Computed values

We ran r²SCAN on r²SCAN+rVV10 geometries on a surface Hf atom (bonded to 4 F and 4 O; 2.2 Å below the adsorbate-free surface's top heavy atom) beside intact adsorbed SiH3(NiPr2) on fluorinated monoclinic HfO2(-111) surface (18.3 F/nm²) (coverage 0.76 per nm²) (remark: the surface is metastable, as it has a lower form; a bond of the surface opens) and found that its ground-state Bader charge of Hf is 2.73 e.